Calculated properties

When Ru4As6BiP [Cm] is calculated with HSEsol (remark: doubtful), the hole eff. mass (directional harmonic avg.) is 0.259 m_0.
We ran PBEsol+D3(BJ) on LiBeP [P4/nmm] and found that its hole eff. mass (directional harmonic avg.) is 0.345 m_0.
When BiSAt [P21/m] is calculated with r²SCAN+D3(BJ), the hole eff. mass (directional harmonic avg.) is 0.837 m_0.
When Ba2YAlO5 [Imma] is calculated with GGA-PBEsol (remark: doubtful), the hole eff. mass (directional harmonic avg.) is 0.794 m_0.
When Tl2PtBr4Cl2 [I4/mmm] is calculated with r²SCAN+SOC (remark: doubtful), the hole eff. mass (directional harmonic avg.) is 1.716 m_0.
When MgCd5S4TeSe [Cm] is calculated with GGA-PBEsol (remark: doubtful), the hole eff. mass (directional harmonic avg.) is 0.347 m_0.
We ran GGA-PBEsol on MgHgS2 [I-42d] and found that its hole eff. mass (directional harmonic avg.) is 0.457 m_0, its modulus of rigidity (Hill average) is 16.72 GPa, its E_Hill is 45.79 GPa, its single-crystal elastic constant C11 is 69.50 GPa and its single-crystal elastic constant C12 is 51.72 GPa.
When In3P2As [Imm2] is calculated with r2SCAN meta-GGA, the hole eff. mass (directional harmonic avg.) is 0.130 m_0.
When Sn5SSe3Te [R3m] is calculated with r2SCAN meta-GGA (remark: doubtful: the gap is so narrow that the bands may be inverted), the hole eff. mass (directional harmonic avg.) is 0.241 m_0.
When Li2Sr2BrCl5 [P1] is calculated with GGA-PBEsol (remark: doubtful: two programs disagree under PBEsol), the hole eff. mass (directional harmonic avg.) is 1.925 m_0.
We ran GGA-PBEsol on BaSr4N2O2 [C2/m] (remark: doubtful) and found that its hole eff. mass (directional harmonic avg.) is 1.845 m_0.
We ran r2SCAN meta-GGA on SrAg2Se2 [P-3m1] and found that its hole eff. mass (directional harmonic avg.) is 0.309 m_0.
We ran GAM on CsNO2 [C2] and found that its hole eff. mass (directional harmonic avg.) is 4.212 m_0, its modulus of rigidity (Hill average) is 2.93 GPa, its E_Hill is 8.23 GPa, its polycrystalline Poisson's ratio ν (Hill average) is 0.406 and its longitudinal wave speed cL in a polycrystal is 2.520 km s⁻¹.
We ran GGA-PBEsol on ScSn2TaO6 [Amm2] and found that its hole eff. mass (directional harmonic avg.) is 0.547 m_0, its modulus of rigidity (Hill average) is 43.06 GPa, its E_Hill is 114.6 GPa, its polycrystalline Poisson's ratio ν (Hill average) is 0.331 and its longitudinal wave speed cL in a polycrystal is 5.001 km s⁻¹.
We ran optPBE-vdW on Na2ScBO4 [I-4] and found that its hole eff. mass (directional harmonic avg.) is 4.981 m_0.
We ran HLE17 on Cu2CdSiS2Se2 [C2] and found that its hole eff. mass (directional harmonic avg.) is 0.603 m_0.